| Compound | Symmetry | Case | Theory | Remark | Result |
|---|---|---|---|---|---|
| NaHF2 | Pnnm, no. 58 | - | HSE06 | - | theoretical smallest direct gap 9.338 eV |
| Mg2Au3Ag4 | C2/m, no. 12 | (001) face, 8.1 Å film | HLE17 | - | work function 5.08 eV |
| WRuNi2 | I-4m2, no. 119 | (100) face, 5.5 Å film | r2SCAN+rVV10 | - | density of states within about 0.2 eV of the Fermi level 1.188 states/eV per atom |
| SnZnO2 | P-1, no. 2 | neutral Zn vacancy (site 1 of 2), 32-atom cell | HISS | - | theoretical widest gap near the Fermi level 2.080 eV; theoretical gap between filled and empty levels 2.080 eV |
| HfS2Cl2 | C2/m, no. 12 | two-dimensional structure, 1 layer | HSE06+D3 | - | mean distance to the nearest neighbour 2.339 Å; height between the outermost atoms 3.941 Å; lattice constant a 6.365 Å; lattice constant b 11.73 Å |
| YScNb2O8 | I-4 | - | HLE16 | - | electron effective mass 7.30 electron masses |
| SrPb2Te3 | P-3m1 | - | SOGGA | - | electron effective mass 0.16 electron masses |
| HfTiMoNi | P4mm, no. 99 | (110) face, 9.0 Å film | PET-OMat-S (machine-learned potential) | - | surface energy 1.95 J/m² |
| CaFe2Si2 | I4/mmm | (101) surface, 3.6 Å film | r²SCAN | - | mean distance to the nearest neighbour 2.410 Å; distance between the film's outermost nuclei 2.984 Å; shortest distance between two atoms 2.261 Å |
| Pt2NiPdAu2Ga2 | P4mm, no. 99 | - | r²SCAN | - | volume 14.8 Å³ per atom |
| PdAl2 | - | (110) slab, about 15 Å thick, with Cd for the outermost Al | PBEsol | - | work function 4.26 eV |
| K2AgVSe4 | Fddd | As substituting for Se, 1 in 16 | optB88-vdW | - | net spin moment of the cell 1 μB; largest spin moment on one atom 0.473 μB |
| Cd4Zn4SSe7 | P3m1, no. 156 | neutral F interstitial defect, 48-atom cell | r²SCAN | - | largest shift of a host atom 0.226 Å |
| Pb3Zn2S2Te3 | Cm, no. 8 | (010) face, 4.1 Å film | HSE06 | - | theoretical band gap 2.25 eV |
| InSiS3 | C2/m, no. 12 | - | PET-OMat-S+D3(BJ) (machine-learned potential) | - | lowest optical phonon at the zone centre (negative if imaginary) 38.85 cm⁻¹ |
| CaMg2Al2N4 | Cm, no. 8 | neutral Ca-on-Mg antisite (4-fold site), 27-atom cell, from the pure elements | LDA | doubtful: it includes the strain energy of another functional's geometry | formation energy 0.40 eV |